Crystal; Space group; Case; Method; Remark; Result
diamond-cubic Ge; No. 227; Te(Ge) defect; r2SCAN with HSE06 band edges; this method missed its lab check; "upper limit of the stable charge-state range 2 e; lowest thermodynamically stable charge state 0.00 e"
B2 AlRh; No. 221; -; r2SCAN+rVV10; -; relaxed volume difference with respect to the rev-vdW-DF2 value -1.8 %
a-SiO2 with a Si-CH3 coverage of 4.1 nm⁻²; -; "reaction Hf(MeCp)2Me(OMe) → Hf(MeCp)2(OMe)* + Me* (opening one of the surface's Si-O bonds; Hf(MeCp)2Me(OMe) = methoxo(methyl)bis(methylcyclopentadienyl)hafnium), 1.45 nm² slab cell, gas phase at 10 Pa"; transition-state theory on rev-vdW-DF2//r2SCAN+rVV10; "this method missed its lab check on sticking probabilities; a lower path may exist; may include the release of crowding strain; one patch of a glass that a learned potential made; the slab may have a lower form"; "Arrhenius E_a of the reaction from the adsorbed state at 250 °C 2.08 eV; log10[k(250 °C)/s⁻¹] for the adsorbed precursor state reacting -9.5; decadic logarithm of the reverse reaction rate constant, k in s⁻¹, at 250 °C -10.2; log10 of the reactive uptake coefficient at 250 °C -22.5"
gas-phase reaction TiCl3(OEt) → TiCl3 + OEt; -; -; a collision-limit estimate on PBE0-D3(BJ); not checked against measurements; "log10 k_∞ (s⁻¹), upper bound, 200 °C -22.3; log10 k_∞ (s⁻¹), upper bound, 300 °C -15.0; log10 k_∞ (s⁻¹), upper bound, 400 °C -9.9"